ordered Hf0.5Ti2.5Sb (P-4m2, no. 115) / r²SCAN / maximum local magnetic moment: 0.66 μB / magnetic polarization J: 0.37 T / absolute DOS spin polarization at EF: 10 % / energy by which FM order is favored over the best competing order: 10 meV per magnetic atom
Pt4Hf3S14 (P-3) / r²SCAN+rVV10 / total magnetic moment per atom: 0.00 μB/atom
yttrium iridium hydride YIrH6 (P3_221, no. 154), (10-12) facet / r²SCAN / ionisation energy: 6.38 eV
beryllium telluride (P6_3mc, no. 186) / r²SCAN+rVV10 / formation enthalpy: -0.46 eV atom⁻¹
intermetallic LiPd2Al4 (R3m, no. 160) / r²SCAN / mass density: 5.03 g/cm³ / energy relative to the most stable decomposition products: 144 meV/atom / total density of states (TDOS) at EF: 0.36 per eV per atom
lutetium hafnium beryllium germanide LuHf3Be4Ge4 (Fmm2, no. 42), (110) facet / r²SCAN / surface formation energy: 1.79 J/m^2
Ag2Cd2GaAsSe6 (Cm), (010) surface / r²SCAN / surface formation energy: 0.22 J/m^2
LaZnSiH (P4/nmm) / HSE / mass density: 5.74 g/cm³ / energy relative to the most stable decomposition products: 47 meV/atom
Al3Se4 (P-3m1) / r²SCAN+rVV10, for the best-conducting or the mean polarisation / ħω at interband Im ε = 1 (best-conducting or mean polarization): 0.95 eV / lowest plasmon energy (best-conducting or mean polarization): 1.57 eV
tetrafluorophosphorane (Pbcm, no. 57) / r²SCAN+rVV10 / formation enthalpy: -2.28 eV atom⁻¹
strontium cadmium antimonide Sr2CdSb2 (Cmc2_1, no. 36), temperature: 600, bands: hse06, carriers: holes, doping: 19 / strained cells' stresses (r²SCAN+rVV10) / AMSET input longitudinal modulus: 63 GPa
Ga4GeS4 (I-4) / r²SCAN+rVV10 / rigidity modulus: 32 GPa / Young modulus: 78 GPa
zinc germanium nitride (P-4m2, no. 115) / G0W0 with spin-orbit coupling / calculated E_gap: 2.69 eV [experimental value: ZnGeN2 (orthorhombic, Pna21): band gap = 3.3 eV]
vanadium molybdenum nitride V3MoN4 (Fmm2, no. 42) / r²SCAN / electron-phonon resistivity at 300 K: 11.1 uOhm cm
yttrium tungstate (P-1, no. 2), compare: structure / GGA-PBEsol / volume V from the PBE functional revised for solids (PBEsol): 16.41 A^3/atom / E_form at the PBEsol level: -2.664 eV atom⁻¹ [experimental value: Y2W3O12 (Pbcn): formation enthalpy = -4740 kJ/mol, or -2.89 eV/atom]
tantalum niobium boride Ta2NbB2 (Cmmm, no. 65), (100) facet / r²SCAN / electron work function: 3.62 eV